First-principles data

compound & functional & result \\
\hline
Pb hop along Si(0)-Ge-O at a strain of +2.5% (Ge in place of Si(II), Si(001)/SiO$_2$ interface, model A, entry #3, r(Si-Si) = 2.40 Å, θ(Si-O-Si) = 126°) & hybrid DFT (HSE06) & energy change in the hop -1.53 eV \\
Cs hopping along NH(for O)-Si⁴⁺-O in amorphous SiO2, model A (around 116: Si-O-Si 154° and 141°) & PET-MAD (a learned potential, repeats: 2x2x1) & energy change in the hop 1.25 eV \\
single carbon atom migrating along the O–Si⁴⁺–O linkage around site 8 (Si–O–Si angles 129° and 153°) at the model A Si(110)–SiO$_2$ interface subjected to +4.0% strain & HSE06 (CP2K, on relaxed structures, auxiliary basis: admm-tz2p, force limit: 0.02, mesh: 1) & energy change in the hop -0.540 eV \\
Si hopping along Si⁰-Si³⁺-O at a Si(110)/SiO2 interface, model A (entry 7: Si-Si 2.34 Å, Si-O-Si 131°) & hybrid DFT (HSE06) & energy change in the hop 0.05 eV \\
S atom diffusing along Si(0)–Si(II)–O at the model B (001) Si–SiO$_2$ interface (entry 30, 2.37 Å Si–Si bond, 143° Si–O–Si angle) & HSE06 (VASP, on a learned potential's structure, mesh: 2) & energy change in the hop 2.29 eV \\
Ge hopping along Si⁴⁺-S(for O)-Si⁴⁺ in amorphous SiO2, model A (across 9: Si-O-Si 128°) at -3.9% strain & HSE06 (VASP, on a learned potential's structure, spin orbit: False) & energy change in the hop 0.210 eV \\
Si(001)/SiO$_2$ interfacial Ge hop (path Si(0)-C-O, Si(2+) replaced by C, model B, entry #12, Si-Si 2.34 Å, Si-O-Si 138 deg, strain +4.0%) & HSE06 (VASP, on relaxed structures, hybrid on mesh: True) & energy change in the hop -2.91 eV \\
Rb hopping along NH(for O)-Si⁴⁺-O in amorphous SiO2, model A (around 116: Si-O-Si 154° and 141°) & HSE06 (VASP, on a learned potential's structure) & energy change in the hop 0.790 eV \\
Si hopping along CH2(for O)-Si⁴⁺-O at a Si(001)/SiO2 interface, model B (around 19: Si-O-Si 145° and 144°) & HSE06 (CP2K, on relaxed structures) & energy change in the hop 1.89 eV \\
H migration along the Si⁰-Si³⁺-O path at the Si(110)/SiO$_2$ interface (model H, entry 52, Si-Si bond length 2.31 Å, Si-O-Si angle 146°) in the +1 charge state under +1.0% strain & r2SCAN (VASP, on a learned potential's structure, repeats: 2x2x1) & energy change in the hop -0.02 eV \\
Bi hopping along Si⁰-Si³⁺-O at a Si(001)/SiO2 interface, model B (entry 5: Si-Si 2.34 Å, Si-O-Si 137°) at +0.4% strain & HSE06 (CP2K, on relaxed structures, arrangements: 3) & energy change in the hop 0.140 eV \\
nitrogen diffusion via O-Si⁴⁺-O around site 80 in amorphous SiO$_2$ model A (Si-O-Si bond angles of 138° and 171°) & hybrid DFT (HSE06) & energy change in the hop 0.250 eV \\
tellurium diffusion step at the Si(001)–SiO$_2$ boundary (path O–Si⁴⁺–AlH, AlH-for-O substitution, model B, site 30, θ(Si–O–Si) = 153° and 157°) & r2SCAN (VASP, relaxed, mesh: 1, repeats: 2x2x1, spin orbit: False) & energy change in the hop -2.31 eV \\
Si hopping along B(for Si⁰)-Si²⁺-O at a Si(001)/SiO2 interface, model A (entry 24: Si-Si 2.32 Å, Si-O-Si 139°) & hybrid DFT (HSE06) & energy change in the hop -0.970 eV \\
B jump along Si(0)-Si(II)-O in model E of the Si(110)–SiO$_2$ interface with a net charge of +1 (entry no. 30, Si-Si distance 2.35 Å, Si-O-Si angle 138°) & r2SCAN (CP2K, relaxed, arrangements: 3, mesh: 1) & energy change in the hop -1.22 eV \\
Ge jump along Si(0)–Si(III)–O in Si(110)/SiO$_2$ interface model A (entry 8, d(Si–Si) = 2.34 Å, ∠Si–O–Si = 134°) & hybrid DFT (HSE06) & energy change in the hop -0.330 eV \\
B hop along Si(0)-Ge-O at a strain of -5.0% (Ge in place of Si(II), Si(001)/SiO$_2$ interface, model A, entry #32, r(Si-Si) = 2.36 Å, θ(Si-O-Si) = 142°) & HSE06 (VASP, on relaxed structures, arrangements: 3, hybrid on mesh: True, spin orbit: False) & energy change in the hop -0.730 eV \\
O→Si⁴⁺→CH$_2$ hop of P around site 36 in Si(111)/SiO$_2$ interface model A (CH$_2$ on the O site, Si-O-Si bond angles of 159° and 132°) & HSE06 (CP2K, on relaxed structures, auxiliary basis: admm-tzp, mesh: 1) & energy change in the hop 0.02 eV \\
O–Hf–NH migration pathway of carbon around site 8 at the interface between Si(110) and SiO$_2$ with Hf in place of Si⁴⁺ and NH in place of O (model A, Si–O–Si angles of 129° and 153°) & hybrid DFT (HSE06) & energy change in the hop -2.03 eV; migration barrier 2.87 eV \\